Relaxed structures from a DFT study of Be on Si's site at the 30° Shockley partial in Si (Fd-3m)

They can include metastable forms and reference structures, such as a clean host or a free molecule. Learned potentials proposed many of the starting structures, and made any amorphous part.

The defect in the dipole's cell (BeSi575, charge -2), relaxed in r2SCAN:
576
Lattice="20.5541 -18.8822 0.9265 19.5229 18.8822 -0.7957 0 0 15.3992" pbc="T T T"
Si 11.985 9.038 -0.319
Si 27.567 9.822 -0.265
Si 16.498 5.89 -0.151
Si 25.384 6.667 -0.177
Si 25.362 9.017 -0.185
Si 14.226 9.82 -0.201
Si 14.244 12.188 -0.178
Si 16.551 3.533 -0.086
Si 23.23 3.526 -0.074
Si 23.173 5.879 -0.126
Si 18.725 6.668 -0.124
Si 18.703 9.026 -0.138
Si 20.929 9.806 -0.134
Si 20.936 12.163 -0.104
Si 23.157 12.948 -0.131
Si 16.49 12.956 -0.113
Si 23.193 15.305 -0.064
Si 21.021 2.738 -0.048
Si 16.551 15.317 -0.039
Si 18.795 16.104 -0.015
Si 12.38 -0.411 0.14
Si 18.918 -0.399 0.08
Si 14.552 0.389 0.066
Si 21.123 0.384 0.059
Si 25.781 -2.756 0.247
Si 12.423 -2.78 0.265
Si 28.141 -6.639 0.401
Si 10.289 -6.037 0.436
Si 10.285 -3.728 0.436
Be 30.341 -3.433 0.425
Si 30.328 -5.689 0.504
Si 8.048 -6.729 0.556
Si 5.877 -2.774 0.672
Si 5.951 -0.392 0.85
Si 32.477 -2.756 0.851
Si 3.786 0.409 0.942
Si 39.546 -0.41 1.069
Si 37.354 0.391 1.122
Si 4.064 2.765 1.163
Si 6.332 3.534 1.243
Si 32.827 -0.426 1.301
Si 6.379 5.899 1.317
Si 33.111 3.599 1.435
Si 33.132 5.938 1.48
Si 8.627 6.659 1.517
Si 28.701 6.712 1.608
Si 28.688 9.05 1.631
Si 10.878 9.863 1.58
Si 9.186 -0.624 1.717
Si 10.95 2.696 1.679
Si 30.904 2.856 1.653
Si 13.134 5.883 1.679
Si 26.505 5.89 1.736
Si 15.351 9.035 1.736
Si 24.354 2.738 1.849
Si 13.174 3.519 1.761
Si 26.553 3.537 1.783
Si 19.842 5.88 1.81
Si 15.365 6.673 1.758
Si 22.06 6.662 1.8
Si 22.036 9.016 1.788
Si 17.585 9.812 1.784
Si 24.253 9.798 1.75
Si 24.253 12.147 1.776
Si 17.601 12.172 1.813
Si 19.832 12.953 1.831
Si 28.836 -0.431 1.94
Si 24.487 0.384 1.932
Si 17.681 2.744 1.862
Si 19.899 3.525 1.866
Si 19.885 15.311 1.902
Si 22.111 16.106 1.885
Si 15.598 -0.401 2.04
Si 22.28 -0.402 1.974
Si 11.246 0.369 2.036
Si 17.804 0.39 2.002
Si 17.96 -16.121 2.097
Si 20.185 -15.322 2.079
Si 20.184 -3.535 2.11
Si 15.727 -2.755 2.127
Si 22.403 -2.756 2.113
Si 20.24 -12.964 2.151
Si 15.82 -12.162 2.205
Si 22.469 -12.177 2.167
Si 15.823 -9.812 2.229
Si 22.492 -9.816 2.196
Si 18.039 -9.028 2.192
Si 24.724 -9.033 2.24
Si 18.02 -6.674 2.178
Si 24.727 -6.669 2.219
Si 13.571 -5.908 2.242
Si 20.237 -5.89 2.168
Si 13.528 -3.554 2.192
Si 26.953 -3.504 2.216
Si 29.207 -2.764 2.17
Si 30.889 0.592 2.249
Si 11.388 -9.068 2.349
Si 26.955 -5.873 2.282
Si 9.17 -2.885 2.328
Si 29.205 -9.84 2.395
Si 11.376 -6.73 2.371
Si 31.429 -6.64 2.419
Si 6.942 -5.958 2.5
Si 6.961 -3.619 2.547
Si 33.681 -5.889 2.661
Si 33.733 -3.518 2.703
Si 7.256 0.366 2.698
Si 36.001 -2.78 2.825
Si 2.714 -0.406 2.861
Si 0.523 0.397 2.914
Si 36.286 -0.423 3.044
Si 34.121 0.381 3.127
Si 7.477 2.708 3.15
Si 34.198 2.758 3.311
Si 32.027 6.711 3.424
Si 9.748 3.438 3.535
Si 29.791 3.708 3.54
Si 9.753 5.83 3.475
Si 29.787 6.017 3.544
Si 11.989 9.035 3.528
Si 11.989 6.654 3.579
Si 27.582 9.807 3.585
Si 14.318 2.737 3.727
Si 27.652 2.759 3.712
Si 16.492 5.885 3.699
Si 23.183 5.879 3.721
Si 18.72 6.666 3.727
Si 25.394 6.671 3.67
Si 18.703 9.024 3.711
Si 25.368 9.021 3.664
Si 14.227 9.821 3.651
Si 20.928 9.807 3.716
Si 14.242 12.192 3.667
Si 20.942 12.165 3.743
Si 16.488 12.956 3.742
Si 23.166 12.95 3.717
Si 27.707 0.392 3.817
Si 21.029 2.74 3.799
Si 16.544 3.527 3.766
Si 23.238 3.525 3.772
Si 16.547 15.316 3.818
Si 23.214 15.309 3.781
Si 18.787 16.104 3.844
Si 18.959 -0.397 3.917
Si 25.533 -0.404 3.907
Si 14.44 0.386 3.947
Si 21.165 0.386 3.895
Si 21.274 -16.117 3.997
Si 16.879 -15.317 4.047
Si 23.516 -15.32 4.021
Si 19.059 -2.751 4.024
Si 12.226 -0.429 4.046
Si 16.918 -12.961 4.111
Si 23.577 -12.961 4.095
Si 19.136 -12.173 4.085
Si 19.148 -9.816 4.113
Si 21.371 -9.032 4.117
Si 21.357 -6.675 4.102
Si 16.905 -5.894 4.104
Si 23.583 -5.896 4.125
Si 16.851 -3.541 4.051
Si 23.533 -3.538 4.063
Si 12.416 -2.776 4.122
Si 25.755 -2.753 4.086
Si 25.819 -12.182 4.159
Si 12.509 -9.839 4.244
Si 25.849 -9.813 4.179
Si 14.713 -9.032 4.164
Si 14.695 -6.683 4.155
Si 28.101 -6.646 4.238
Si 30.324 -3.433 4.24
Si 28.089 -9.027 4.294
Si 10.245 -5.917 4.293
Si 30.343 -5.825 4.33
Si 10.226 -3.556 4.3
Si 8.046 -6.729 4.407
Si 5.918 -2.792 4.514
Si 32.619 -2.746 4.644
Si 6.131 -0.43 4.637
Si 3.923 0.392 4.746
Si 30.933 0.602 4.705
Si 32.984 -0.414 5.024
Si 39.49 -0.409 4.961
Si 37.297 0.392 5.024
Si 4.083 2.757 5.002
Si 6.346 3.523 5.076
Si 6.387 5.892 5.159
Si 33.13 3.607 5.255
Si 33.138 5.944 5.326
Si 30.931 2.853 5.37
Si 8.632 6.654 5.362
Si 10.876 9.852 5.427
Si 10.922 2.682 5.545
Si 13.125 5.871 5.534
Si 28.697 6.717 5.506
Si 28.688 9.053 5.505
Si 13.159 3.503 5.616
Si 26.545 3.543 5.635
Si 26.499 5.895 5.594
Si 15.36 6.664 5.609
Si 22.062 6.662 5.645
Si 15.351 9.028 5.584
Si 22.036 9.015 5.636
Si 17.586 9.806 5.634
Si 24.252 9.796 5.599
Si 24.249 12.144 5.63
Si 28.984 -0.367 5.678
Si 17.685 2.745 5.708
Si 24.347 2.741 5.708
Si 19.901 3.526 5.712
Si 19.844 5.881 5.657
Si 17.606 12.167 5.66
Si 19.837 12.951 5.678
Si 19.894 15.309 5.747
Si 22.123 16.106 5.726
Si 15.633 -0.402 5.844
Si 17.829 0.392 5.822
Si 24.449 0.387 5.826
Si 20.18 -15.32 5.937
Si 22.251 -0.403 5.853
Si 17.952 -16.12 5.957
Si 20.236 -12.962 6.004
Si 22.466 -12.172 6.02
Si 22.491 -9.812 6.046
Si 18.039 -9.027 6.043
Si 18.017 -6.674 6.032
Si 20.234 -5.892 6.02
Si 13.534 -3.558 6.04
Si 20.177 -3.536 5.964
Si 15.732 -2.756 5.968
Si 22.393 -2.757 5.967
Si 11.09 0.349 5.987
Si 15.825 -12.159 6.05
Si 15.824 -9.81 6.08
Si 24.725 -9.029 6.093
Si 24.722 -6.665 6.067
Si 13.577 -5.911 6.085
Si 26.958 -5.875 6.138
Si 26.924 -3.505 6.053
Si 29.168 -2.7 6.116
Si 29.202 -9.845 6.247
Si 11.388 -9.071 6.174
Si 11.38 -6.735 6.172
Si 31.439 -6.646 6.307
Si 9.144 -2.874 6.306
Si 6.936 -5.961 6.355
Si 6.944 -3.623 6.425
Si 33.687 -5.894 6.519
Si 33.72 -3.524 6.597
Si 35.988 -2.769 6.678
Si 2.778 -0.405 6.659
Si 0.584 0.397 6.725
Si 7.091 0.395 6.652
Si 36.147 -0.404 6.936
Si 9.142 -0.622 6.961
Si 33.936 0.412 7.042
Si 7.448 2.726 7.021
Si 34.154 2.775 7.167
Si 9.745 5.835 7.331
Si 32.029 6.712 7.273
Si 9.732 3.446 7.392
Si 29.852 3.536 7.377
Si 29.83 5.898 7.386
Si 11.984 6.656 7.429
Si 11.988 9.037 7.382
Si 27.567 9.822 7.435
Si 16.498 5.89 7.549
Si 25.382 6.67 7.522
Si 25.361 9.018 7.515
Si 14.23 9.815 7.499
Si 14.25 12.184 7.522
Si 27.857 0.411 7.624
Si 14.332 2.735 7.573
Si 27.66 2.758 7.553
Si 16.551 3.533 7.614
Si 23.228 3.527 7.624
Si 23.172 5.88 7.573
Si 18.725 6.668 7.576
Si 18.704 9.025 7.562
Si 20.929 9.805 7.566
Si 20.937 12.163 7.596
Si 23.158 12.948 7.569
Si 16.495 12.954 7.587
Si 23.196 15.304 7.635
Si 25.64 -0.398 7.726
Si 21.02 2.739 7.651
Si 16.552 15.314 7.662
Si 18.797 16.104 7.686
Si 21.288 -16.116 7.841
Si 12.38 -0.412 7.84
Si 18.915 -0.399 7.779
Si 14.553 0.387 7.766
Si 21.12 0.384 7.757
Si 16.857 -15.323 7.901
Si 23.528 -15.323 7.862
Si 23.583 -12.962 7.939
Si 19.13 -12.176 7.937
Si 16.841 -3.539 7.903
Si 23.537 -3.533 7.909
Si 19.048 -2.753 7.877
Si 25.766 -2.749 7.945
Si 16.908 -12.964 7.964
Si 25.825 -12.189 8.005
Si 19.148 -9.818 7.964
Si 25.848 -9.819 8.029
Si 14.707 -9.036 8.015
Si 21.372 -9.032 7.968
Si 14.684 -6.686 8.008
Si 21.36 -6.673 7.951
Si 16.894 -5.893 7.956
Si 23.587 -5.892 7.978
Si 12.423 -2.78 7.965
Si 12.494 -9.824 8.095
Si 28.087 -9.033 8.147
Si 28.09 -6.651 8.1
Si 10.289 -6.037 8.135
Si 10.285 -3.728 8.136
Si 30.32 -3.438 8.138
Si 30.328 -5.83 8.203
Si 8.048 -6.729 8.255
Si 5.879 -2.774 8.371
Si 32.595 -2.723 8.533
Si 5.952 -0.392 8.55
Si 3.788 0.409 8.643
Si 39.547 -0.409 8.769
Si 37.354 0.392 8.823
Si 4.064 2.765 8.863
Si 6.332 3.533 8.943
Si 32.818 -0.381 8.987
Si 6.378 5.899 9.019
Si 33.113 3.6 9.135
Si 33.132 5.939 9.18
Si 8.627 6.655 9.218
Si 28.701 6.712 9.308
Si 28.688 9.051 9.331
Si 10.876 9.851 9.281
Si 9.186 -0.625 9.417
Si 10.95 2.695 9.379
Si 30.904 2.865 9.352
Si 13.135 5.88 9.379
Si 26.504 5.893 9.434
Si 15.352 9.035 9.439
Si 24.351 2.741 9.548
Si 13.175 3.517 9.459
Si 26.55 3.54 9.484
Si 19.842 5.88 9.51
Si 15.366 6.672 9.458
Si 22.06 6.662 9.5
Si 22.037 9.016 9.488
Si 17.587 9.811 9.484
Si 24.253 9.798 9.45
Si 24.253 12.147 9.476
Si 17.601 12.171 9.516
Si 19.833 12.953 9.53
Si 28.825 -0.385 9.639
Si 24.482 0.386 9.635
Si 17.68 2.743 9.562
Si 19.899 3.525 9.566
Si 19.887 15.311 9.602
Si 22.113 16.106 9.583
Si 15.598 -0.401 9.74
Si 22.275 -0.402 9.672
Si 11.246 0.368 9.736
Si 17.804 0.39 9.702
Si 17.96 -16.12 9.798
Si 20.186 -15.322 9.78
Si 20.18 -3.536 9.809
Si 15.726 -2.756 9.827
Si 22.397 -2.755 9.814
Si 20.24 -12.964 9.851
Si 15.82 -12.162 9.905
Si 22.469 -12.177 9.867
Si 15.823 -9.813 9.929
Si 22.49 -9.817 9.896
Si 18.038 -9.028 9.892
Si 24.722 -9.036 9.944
Si 18.019 -6.675 9.878
Si 24.715 -6.673 9.921
Si 13.571 -5.908 9.942
Si 20.236 -5.891 9.868
Si 13.528 -3.554 9.892
Si 26.906 -3.519 9.917
Si 11.388 -9.068 10.049
Si 26.947 -5.885 10.003
Si 9.171 -2.885 10.028
Si 29.136 -2.711 10.006
Si 30.886 0.606 9.97
Si 29.201 -9.843 10.104
Si 11.376 -6.73 10.071
Si 31.44 -6.646 10.175
Si 6.942 -5.958 10.2
Si 6.962 -3.619 10.247
Si 33.694 -5.901 10.368
Si 7.256 0.366 10.398
Si 33.729 -3.535 10.455
Si 36.003 -2.778 10.523
Si 2.714 -0.407 10.56
Si 0.522 0.397 10.614
Si 36.283 -0.422 10.743
Si 34.115 0.372 10.843
Si 7.477 2.707 10.851
Si 34.194 2.755 11.012
Si 32.027 6.711 11.125
Si 9.748 3.437 11.235
Si 29.79 3.708 11.245
Si 9.753 5.829 11.177
Si 29.787 6.017 11.244
Si 11.989 9.032 11.235
Si 11.989 6.652 11.275
Si 27.582 9.807 11.284
Si 14.318 2.737 11.427
Si 27.65 2.762 11.409
Si 16.492 5.885 11.4
Si 23.183 5.879 11.421
Si 18.72 6.666 11.427
Si 25.394 6.671 11.37
Si 18.703 9.024 11.412
Si 25.368 9.021 11.364
Si 14.226 9.822 11.352
Si 20.928 9.807 11.415
Si 14.239 12.193 11.389
Si 20.942 12.165 11.444
Si 16.486 12.956 11.443
Si 23.166 12.95 11.417
Si 27.7 0.398 11.541
Si 21.029 2.74 11.499
Si 16.544 3.527 11.466
Si 23.238 3.525 11.474
Si 16.545 15.316 11.523
Si 23.215 15.309 11.48
Si 18.785 16.104 11.539
Si 18.96 -0.397 11.617
Si 25.527 -0.403 11.606
Si 14.44 0.386 11.647
Si 21.165 0.386 11.597
Si 21.274 -16.117 11.697
Si 16.878 -15.321 11.747
Si 23.516 -15.321 11.722
Si 19.059 -2.751 11.725
Si 12.227 -0.429 11.746
Si 16.916 -12.963 11.812
Si 23.577 -12.961 11.795
Si 19.135 -12.175 11.785
Si 19.147 -9.817 11.813
Si 21.371 -9.033 11.818
Si 21.357 -6.675 11.802
Si 16.905 -5.894 11.804
Si 23.582 -5.896 11.833
Si 16.851 -3.541 11.751
Si 23.53 -3.538 11.76
Si 12.416 -2.775 11.822
Si 25.75 -2.751 11.812
Si 25.818 -12.182 11.861
Si 12.509 -9.84 11.944
Si 25.848 -9.814 11.884
Si 14.713 -9.032 11.864
Si 14.695 -6.683 11.855
Si 28.087 -9.028 12.002
Si 28.098 -6.647 11.96
Si 10.245 -5.917 11.993
Si 10.226 -3.556 12
Si 30.304 -3.429 12.024
Si 8.046 -6.729 12.107
Si 30.335 -5.823 12.07
Si 5.918 -2.792 12.214
Si 6.131 -0.43 12.337
Si 32.608 -2.75 12.384
Si 3.923 0.391 12.445
Si 30.917 0.592 12.428
Si 32.974 -0.417 12.74
Si 39.487 -0.41 12.659
Si 37.292 0.389 12.729
Si 4.082 2.756 12.702
Si 6.345 3.523 12.776
Si 6.387 5.891 12.86
Si 33.128 3.602 12.959
Si 33.138 5.94 13.026
Si 30.928 2.848 13.074
Si 8.631 6.655 13.062
Si 10.876 9.86 13.126
Si 10.922 2.682 13.244
Si 13.124 5.872 13.233
Si 28.697 6.717 13.207
Si 28.688 9.053 13.205
Si 13.159 3.504 13.315
Si 26.546 3.54 13.338
Si 26.5 5.892 13.293
Si 15.359 6.665 13.308
Si 22.062 6.662 13.345
Si 15.349 9.029 13.287
Si 22.036 9.015 13.336
Si 17.585 9.808 13.333
Si 24.252 9.795 13.299
Si 24.249 12.144 13.33
Si 28.97 -0.412 13.378
Si 17.685 2.745 13.408
Si 24.348 2.739 13.408
Si 19.902 3.526 13.413
Si 19.844 5.881 13.357
Si 17.604 12.168 13.362
Si 19.836 12.952 13.377
Si 19.892 15.31 13.445
Si 22.121 16.106 13.425
Si 15.633 -0.401 13.545
Si 17.83 0.392 13.522
Si 24.453 0.385 13.533
Si 20.178 -15.321 13.637
Si 22.254 -0.404 13.553
Si 17.95 -16.122 13.658
Si 20.236 -12.963 13.704
Si 22.465 -12.172 13.72
Si 22.492 -9.811 13.747
Si 18.039 -9.028 13.743
Si 18.017 -6.674 13.732
Si 20.234 -5.892 13.721
Si 13.535 -3.558 13.74
Si 20.181 -3.536 13.663
Si 15.732 -2.756 13.668
Si 22.398 -2.757 13.67
Si 11.089 0.35 13.687
Si 15.824 -12.16 13.751
Si 15.824 -9.811 13.78
Si 24.725 -9.025 13.796
Si 24.733 -6.66 13.772
Si 13.577 -5.911 13.784
Si 26.96 -3.485 13.752
Si 11.388 -9.071 13.874
Si 11.38 -6.734 13.872
Si 26.965 -5.859 13.86
Si 29.204 -2.709 13.946
Si 29.205 -9.844 13.955
Si 9.144 -2.874 14.006
Si 31.417 -6.643 14.061
Si 6.936 -5.961 14.054
Si 6.943 -3.623 14.125
Si 33.669 -5.882 14.227
Si 33.705 -3.511 14.354
Si 35.976 -2.774 14.376
Si 2.776 -0.406 14.357
Si 0.582 0.395 14.423
Si 7.091 0.395 14.351
Si 36.142 -0.41 14.638
Si 9.141 -0.621 14.661
Si 7.448 2.726 14.721
Si 33.93 0.402 14.763
Si 34.153 2.765 14.869
Si 9.745 5.836 15.03
Si 32.029 6.711 14.973
Si 9.732 3.447 15.091
Si 29.85 3.536 15.081
Si 29.831 5.896 15.086
Si 11.984 6.658 15.128
Si 27.87 0.402 15.33
Si 14.331 2.737 15.273
Si 27.662 2.747 15.254
Si 25.652 -0.404 15.428
Si 21.287 -16.118 15.54
Si 16.854 -15.325 15.601
Si 23.526 -15.324 15.562
Si 23.582 -12.964 15.638
Si 19.129 -12.176 15.637
Si 16.843 -3.538 15.603
Si 23.55 -3.531 15.61
Si 19.052 -2.753 15.577
Si 16.907 -12.966 15.663
Si 25.823 -12.189 15.704
Si 19.148 -9.818 15.664
Si 25.853 -9.82 15.728
Si 14.707 -9.036 15.715
Si 21.372 -9.031 15.668
Si 14.684 -6.686 15.708
Si 21.363 -6.673 15.651
Si 16.895 -5.893 15.656
Si 23.59 -5.89 15.678
Si 12.494 -9.825 15.794
Si 28.084 -9.018 15.846
